Simulation summary

YLuTa$_{2}$S$_{8}$ in P2/m, #10, 1 + 1 superlattice; r²SCAN+D3(BJ); ΔE$_{f}$ -1.63 eV/atom
Pt4CuAuIn2 in P4/mmm, 1 + 1 superlattice; DFT-PBEsol; ΔE$_{f}$ -0.34 eV/atom
In2Al2PNSb2 in P-4m2, 2 + 2 superlattice; PET-OMat-S (machine-learned potential); ΔE$_{f}$ -0.05 eV/atom
SrCaGe$_{2}$O$_{6}$ in P4/mmm, #123, 1 + 1 superlattice; DFT-r2SCAN; ΔE$_{f}$ -2.43 eV/atom
Nb$_{2}$GaC in R3m, #160; LAK (remark: doubtful: it includes the strain energy of another functional's geometry); ΔE$_{f}$ -0.54 eV/atom
A15 Ti$_{3}$Au; DFT-PBEsol; ΔE$_{f}$ -0.41 eV/atom
PbHfO$_{3}$ in Amm2, #38; DFT (LDA) (remark: doubtful: it includes the strain energy of another functional's geometry); ΔE$_{f}$ -2.88 eV/atom
CdTi2C in R-3m; DFT-PBEsol; ΔE$_{f}$ -0.62 eV/atom
SrCaPd$_{4}$Al$_{2}$ in P2$_{1}$/m, #11, 2 + 2 superlattice; BEEF-vdW (remark: doubtful: it includes the strain energy of another functional's geometry); ΔE$_{f}$ -0.74 eV/atom
HfTiTe$_{4}$ in P2/m, #10; rev-vdW-DF2; ΔE$_{f}$ -0.76 eV/atom
fluorite-type SnO$_{2}$; DFT-r2SCAN; ΔE$_{f}$ -1.59 eV/atom [experiment: SnO2 (tetragonal, P42/mnm): formation enthalpy -580.7 kJ/mol (298 K)]
In$_{2}$BrCl in P4/mmm, #123, 1 + 1 superlattice; DFT-r2SCAN (remark: doubtful: it includes the strain energy of another functional's geometry); ΔE$_{f}$ -0.83 eV/atom
Lu$_{3}$InC in Pm$\bar{3}$m, #221; mBEEF (remark: doubtful: it includes the strain energy of another functional's geometry); ΔE$_{f}$ -0.64 eV/atom
CsCl-type RhIn in Pm-3m; DFT-HSE06 (remark: doubtful: it includes the strain energy of another functional's geometry); ΔE$_{f}$ -0.66 eV/atom
ZrTaSeTe$_{3}$ in P3m1, #156; rev-vdW-DF2; ΔE$_{f}$ -0.71 eV/atom
InAlSb2 in P63mc; DFT-r2SCAN; ΔE$_{f}$ -0.02 eV/atom
Ni2CuAl3 in Cmmm; DFT-r2SCAN (remark: doubtful: it includes the strain energy of another functional's geometry); ΔE$_{f}$ -0.56 eV/atom
Ca₃Sr₃SeTeS₄ in P1, superlattice period 1 + 1; DFT-PBEsol; ΔE$_{f}$ -2.05 eV/atom
LiNbRuPb in F$\bar{4}$3m, #216; SevenNet-0+D3(BJ) (machine-learned potential); ΔE$_{f}$ -0.01 eV/atom
HfZrIr$_{3}$Ni$_{3}$ in Pmmm, #47, 2 + 2 superlattice; optPBE-vdW (remark: doubtful: it includes the strain energy of another functional's geometry); ΔE$_{f}$ -0.63 eV/atom
C15 NbCo2 in Fd-3m; SevenNet-0 (machine-learned potential); ΔE$_{f}$ -0.18 eV/atom [experiment: formation enthalpy -13.7 kcal/mol, or -0.198 eV/atom (298 K)]
V5Ru in Cmmm; r²SCAN+SOC (remark: doubtful: it includes the strain energy of another functional's geometry); ΔE$_{f}$ -0.26 eV/atom
TiIrRhZn in F-43m; SCAN (remark: doubtful: it includes the strain energy of another functional's geometry); ΔE$_{f}$ -0.87 eV/atom
MnSeS in P$\bar{3}$m1, #164, 2 + 2 superlattice; r²SCAN+rVV10; ΔE$_{f}$ -0.77 eV/atom
VNiGe in P$\bar{6}$m2, #187; RPA@PBEsol (remark: doubtful: it includes the strain energy of another functional's geometry); ΔE$_{f}$ -0.29 eV/atom
Nb2PN in P63/mmc; PET-OMat-S (machine-learned potential); ΔE$_{f}$ -0.88 eV/atom
InAl$_{2}$GaAs$_{2}$Sb$_{2}$ in P1, #1; DFT-r2SCAN; ΔE$_{f}$ -0.36 eV/atom
SnGeS$_{4}$ in I$\bar{4}$, #82, 1 + 1 superlattice; DFT-HSE06; ΔE$_{f}$ -0.37 eV/atom
BaLa$_{2}$Co in R3m, #160; r²SCAN+rVV10; ΔE$_{f}$ 0.07 eV/atom
BaPb$_{2}$ in P$\bar{3}$m1, #164; vdW-DF2; ΔE$_{f}$ -0.54 eV/atom
WFeCo4 in F-43m; DFT (LDA) (remark: doubtful: it includes the strain energy of another functional's geometry); ΔE$_{f}$ 0.00 eV/atom
TiMnCoGa in F$\bar{4}$3m, #216; MACE-MPA-0 (machine-learned potential); ΔE$_{f}$ -0.38 eV/atom